According to PET-OMAD-S (machine-learned potential), hexagonal YPd2Zn intermetallic (P63/mmc, no. 194) has a lowest optical phonon at the zone centre (negative if imaginary) of 66.05 cm⁻¹.
According to DFT (PBEsol), cubic GaP (gallium phosphide) (Pa-3, no. 205) (remark: doubtful: the gap is so narrow that the bands may be inverted) has an electron effective mass of 0.04 m_e. In the lab, GaP (F-43m) shows an electron mass of 0.25 m_e (n-type, cyclotron mass, B along [100], pulsed-field cyclotron resonance).